Computed values

Task: estimate the DFT (PBEsol) result for Li7Mn4CoO12 [C2] (remark: not the ground state).
Answer: shortest distance from Li to its first shell of neighbours 1.991 Å